DFT results

Crystal; Symmetry; Functional; Result; experiment
cubic Ni2Ti4O; Fd-3m; DFT (LDA); "μ_spin(Ti) 0.00 μB; μ_spin(Ni) 0.00 μB"; -
B19 PtTi; -; LAK; μ_spin(Ti) 0.36 μB; -
orthorhombic TiYO3; -; DFT (LDA); μ_spin(Ti) 0.34 μB; ordered moment 0.77 μB (powder, for Ti, low temperature, neutron diffraction)
A15 IrTi3; Pm-3n; r²SCAN+D3; μ_spin(Ti) 0.33 μB; -